DFT results

Q: What does HSE06 on r2SCAN geometries give for an O atom (neighbours Zn at 1.91 Å (which has 4 O), In at 2.06 Å (5 O), In at 2.10 Å (5 O); 2.82 Å from the defect) at interstitial H (charge -1; as H on metal; nearest metals Zn at 1.6 Å, In at 2.0 Å, Ga at 2.9 Å, Ga at 3.1 Å and In at 3.3 Å) in amorphous InGaZnO4 of low density (5.24 g/cm³) (remark: such values missed their lab check; a learned potential made the glass; usually not the lowest form at this charge; the sign means little, as η is near 1)?
A: The quadrupole coupling C_Q of ¹⁷O is 2.49 MHz and the field-gradient asymmetry η is 0.87.